crystal, system, theory, remark, result
elementary step BH3* ⟶ BH2* + H* on a Rh(111) surface precovered with hexafluoroacetylacetonate at 1.3 nm⁻², "1.57 nm² cell, hfac: hexafluoroacetylacetonate", harmonic transition-state theory on RPBE//rev-vdW-DF2, -, "decadic logarithm of the forward rate coefficient in s⁻¹ at 200 °C 13.0; decadic logarithm of the forward rate coefficient in s⁻¹ at 300 °C 13.1; decadic logarithm of the forward rate coefficient in s⁻¹ at 400 °C 13.1; log10 of the reverse rate coefficient in s⁻¹ per surface site at 300 °C, for unit coverages of the reacting species 11.4"
H2O* → OH* + H* on Mo(321) precovered with 7.2 Cl/nm², 1.11 nm² cell, harmonic transition-state theory on optB88-vdW//rev-vdW-DF2, the same calculation in rev-vdW-DF2 missed its lab check on clean surfaces' barriers, "decadic logarithm of the forward rate coefficient in s⁻¹ at 200 °C 11.0; decadic logarithm of the forward rate coefficient in s⁻¹ at 300 °C 11.3; decadic logarithm of the forward rate coefficient in s⁻¹ at 400 °C 11.5; log10 of the reverse rate coefficient in s⁻¹ per surface site at 300 °C, for unit coverages of the reacting species 0.0"
the reaction C2H5* + O* → CH3CH* + OH* on Ir(100), -, harmonic transition-state theory on optB88-vdW//rev-vdW-DF2, the same calculation in rev-vdW-DF2 missed its lab check on barriers, "log10 k_fwd (s⁻¹ per site, unit coverages) at 200 °C 6.2; log10 k_fwd (s⁻¹ per site, unit coverages) at 300 °C 7.3; log10 k_fwd (s⁻¹ per site, unit coverages) at 400 °C 8.0; log10 of the reverse rate coefficient in s⁻¹ per surface site at 300 °C, for unit coverages of the reacting species 3.9"